Calculated properties

Formula & Space group & Case & Theory & Result \\
\hline
In-Sn-Pb compound In$_8$SnPb & C2/m, #12 & (010)-plane biaxial strain: -2.4% & vdW-DF & density of states within about 0.2 eV of the Fermi level 0.446 states/eV per atom \\
W-Pt compound WPt$_3$ & P4/mmm, #123 & - & HSE06 & density of states within about 0.2 eV of the Fermi level 0.483 states/eV per atom; mean Fermi velocity 8.261 10⁵ m/s \\
barium calcium niobium oxide (Ba$_2$CaNbO$_6$) & C2/m, #12 & uniaxially strained by -4.5% along [100], zero transverse strain & HISS & density of states within about 0.2 eV of the Fermi level 0.567 states/eV per atom; energy relative to the unstrained cell 16.63 meV/atom; uniaxial stress, positive in tension -9.195 GPa \\
Ca2Au3Ga & Cm & - & PBEsol+D3(BJ) & density of states within about 0.2 eV of the Fermi level 0.538 states/eV per atom \\
barium tantalum oxide (Ba$_2$TaO$_4$) & I4/mmm, #139 & - & r2SCAN+D3(BJ) & density of states within about 0.2 eV of the Fermi level 0.300 states/eV per atom \\
ZrNbFe2 & P4/mmm & - & PBEsol & density of states within about 0.2 eV of the Fermi level 0.761 states/eV per atom; mean Fermi velocity 3.272 10⁵ m/s; spin polarisation near the Fermi level 59.05 %; shear modulus (Hill average) 58.49 GPa; Young's modulus (Hill average) 159.0 GPa; elastic constant C11 302.1 GPa \\
V-Ru compound V$_3$Ru & Immm, #71 & - & PBEsol & density of states within about 0.2 eV of the Fermi level 0.640 states/eV per atom; mean Fermi velocity 4.425 10⁵ m/s; Drude plasma energy (mean over directions) 5.844 eV; resistivity times mean free path, ρλ (mean over directions) 8.047 10⁻¹⁶ Ω m² \\
V2Pt3Ir3 & P-6m2 & - & PBEsol & density of states within about 0.2 eV of the Fermi level 0.799 states/eV per atom; shear modulus (Hill average) 142.7 GPa; Young's modulus (Hill average) 372.5 GPa; elastic constant C11 519.3 GPa; elastic constant C12 216.7 GPa; elastic constant C13 207.1 GPa \\
Zr-Mo-Al compound Zr$_4$MoAl$_3$ & I4/mmm, #139 & - & SCAN & density of states within about 0.2 eV of the Fermi level 0.542 states/eV per atom \\
HfCrAg & P4/nmm & on the lattice of HfNbAg & BLYP & density of states within about 0.2 eV of the Fermi level 0.963 states/eV per atom \\
MnCoPtNi & Pmmm & +1.5% biaxial strain in the (001) plane, other dimensions held & LDA & density of states within about 0.2 eV of the Fermi level 1.429 states/eV per atom; mean Fermi velocity 2.397 10⁵ m/s; spin polarisation near the Fermi level -20.48 %; largest spin moment on one atom 3.337 μB \\
Sc-Cu compound ScCu$_5$ & P6/mmm, #191 & - & mBEEF & density of states within about 0.2 eV of the Fermi level 0.541 states/eV per atom \\